We ran r2SCAN on Sr3Ni4Cu2P6 (Immm) and found that its interband ε2 (3 eV) is 6.1 and its interband ε2 (5 eV) is 7.0. We ran r2SCAN on TlTbW2O8 (C2/c) and found that its nearest neighbours (W–O) is 1.78 Å, its nearest neighbours (Tb–O) is 2.30 Å and its nearest neighbours (Tl–O) is 2.80 Å. When Sr2Cu4GeSb3 (P-4m2) is calculated with r2SCAN, the plasma frequency is 3.00 eV, the rms Fermi velocity is 5.18 ×10⁵ m/s, the resistivity times mean free path is 30.4 ×10⁻¹⁶ Ω m², the lowest plasma frequency is 2.72 eV, the highest plasma frequency is 3.13 eV and the resistivity times mean free path along best axis is 28.0 ×10⁻¹⁶ Ω m². We ran r2SCAN+rVV10 on RbAgPuSeS2 (P21/m) and found that its electrons per atom (filled shells, Rb 4p) is 6.0, its band centre from the Fermi level (filled shells, Rb 4p) is -10.87 eV, its electrons per atom (filled shells, Ag 4d) is 9.8, its band centre from the Fermi level (filled shells, Ag 4d) is -3.99 eV, its electrons per atom (filled shells, Pu 6d) is 2.4 and its electrons per atom (filled shells, Pu 5f) is 5.0.